{"compound": "bare (010) surface of NiSi (space group Pnma, b < a and b < c)", "system": "surface Ni atom (bonded to 4 Si, and to Si of the adsorbate; level with the adsorbate-free surface's top heavy atom) beside reacted SiF2 (split into FSi (on Ni and Si) and F (on Si)), θ = 0.89 nm⁻²", "method": "r2SCAN+rVV10", "remark": "the thin slab distorts; the surface is metastable, as it has a lower form; other products may be lower", "length of the shortest nickel–silicon bond [Å]": 2.23, "largest bond length d(Ni–Si) [Å]": 2.35, "Ni(surface)-Si(adsorbate) bond distance [Å]": 2.34}